Simulation summary

Calculations on CsCdAs in P4/nmm with PET-MAD-S 1.6 (machine-learned potential) (remark: without LO-TO splitting) yield a maximum zone-center phonon frequency (no LO-TO splitting) of 163 1/cm.

With PBEsol, we obtain for ScRuCo2C in P4/mmm (+2% (001) biaxial strain, out-of-plane dimension fixed) (remark: without LO-TO splitting) a maximum zone-center phonon frequency (no LO-TO splitting) of 581 1/cm.

With PBEsol, we obtain for RbLi2Bi in R-3m (remark: without LO-TO splitting) a maximum zone-center phonon frequency (no LO-TO splitting) of 368 1/cm.

With PBEsol, we obtain for Ca3Cd2Al in P4/mmm (remark: without LO-TO splitting) a maximum zone-center phonon frequency (no LO-TO splitting) of 214 1/cm.

Calculations on L12 HfPt3 in Pm-3m (-0.75% biaxial strain in the (001) plane) with SG4 (remark: without LO-TO splitting) yield a maximum zone-center phonon frequency (no LO-TO splitting) of 176 1/cm.

Calculations on BeCu2SiSe4 in I-42m with PBEsol (remark: without LO-TO splitting) yield a maximum zone-center phonon frequency (no LO-TO splitting) of 510 1/cm.

Calculations on CuC2NH2Br in P-1 (under biaxial strain of -2.4% in the (010) plane) with rVV10 (remark: without LO-TO splitting) yield a maximum zone-center phonon frequency (no LO-TO splitting) of 3112 1/cm.

With PBEsol, we obtain for ScInS2 in R-3m (remark: without LO-TO splitting) a maximum zone-center phonon frequency (no LO-TO splitting) of 316 1/cm.

Calculations on PdNi2Al in P4/mmm (-1% uniaxial strain parallel to [001]) with EAM (force field) (remark: without LO-TO splitting) yield a maximum zone-center phonon frequency (no LO-TO splitting) of 301 1/cm.

With r2SCAN, we obtain for ordered RuAl0.75In2.25 in P1 (under biaxial strain of +2.4% in the (001) plane) (remark: without LO-TO splitting) a maximum zone-center phonon frequency (no LO-TO splitting) of 329 1/cm.

Calculations on Sr2ZnO3 in Pnma with MACE-MPA-0+D3(BJ) (machine-learned potential) (remark: without LO-TO splitting) yield a maximum zone-center phonon frequency (no LO-TO splitting) of 491 1/cm.

With PBEsol, we obtain for HgZn3Se3Te in R3m (remark: without LO-TO splitting) a maximum zone-center phonon frequency (no LO-TO splitting) of 230 1/cm.